DFT results

Li2TlAlSe4 [I-4]; MS2; theoretical smallest direct gap: 2.016 eV
CdMg2Se2Te [Cmc2_1]; DFT-r2SCAN; harmonic mean of the directional hole effective masses: 0.545 m_e
ScCo [Pm-3m]; PBEsol+DMFT; largest long-lived d-shell local moment in the paramagnetic state: 0.176 Bohr magnetons; max. d-shell μ_inst: 1.356 Bohr magnetons; quasiparticle mass renormalisation: 1.411
KCdBiCl6 [P312]; PET-OMAD-S (machine-learned potential); formation energy: -1.30 eV atom⁻¹
In3Ga2P2Sb3 [R3m]; DFT-PBEsol; cell volume per atom: 28.5 Å3/atom
Nb2AlC [Cm]; DFT-PBEsol; density of states within about 0.4 eV of the Fermi energy: 0.348 states/eV per atom; frequency of the highest optical mode at Γ in the computed cell: 660.4 cm^-1
CsCl-type LiPd [Pm-3m], +3% biaxial strain in the (111) plane; DFT (LDA); lowest zone-centre optic mode frequency (negative when imaginary): 363.6 cm^-1
MgZn3Se2STe [Pm]; rMS-RPBEl; ΔH_mix relative to MgZn3Se3Te (Amm2) and MgZn3S3Te (Amm2): 8.927 meV/atom
AlBN2 [P-4m2], -0.75% biaxial strain in the (110) plane; DD-r2SCANH; theoretical smallest direct gap: 5.120 eV
Mn2Ga2Ge [P-3m1]; SevenNet-0 (machine-learned potential); lowest zone-centre optic mode frequency (negative when imaginary): 84.68 cm^-1
CsCu3SSe [P3m1]; DFT-PBEsol; harmonic mean of the directional hole effective masses: 0.573 m_e; Voigt–Reuss–Hill shear modulus: 9.68 GPa; E_Hill: 24.82 GPa; elastic stiffness constant C11: 38.26 GPa; elastic stiffness constant C12: 12.14 GPa
rocksalt BaTe, -0.75% biaxial strain in the (001) plane; DFT-r2SCAN; lowest zone-centre optic mode frequency (negative when imaginary): 91.25 cm^-1; lattice thermal conductivity at 300 K, averaged over x, y and z: 9.072 W/m·K; κph(300 K) perpendicular to the c axis: 9.498 W/m·K; κL along the c axis at 300 K: 8.219 W/m·K; average κL at 300 K (isotopically pure): 9.393 W/m·K